Calculated properties

[binary-encounter-Bethe (BEB) theory on G0W0 levels//ωB97X-D3(BJ)] gaseous MoCp(allyl)(CO)2, name: (allyl)dicarbonyl(cyclopentadienyl)molybdenum (remark: not checked against measurements): peak total electron-impact ionization cross section = 32.6 Å², electron energy at the peak of the ionization cross section = 74 eV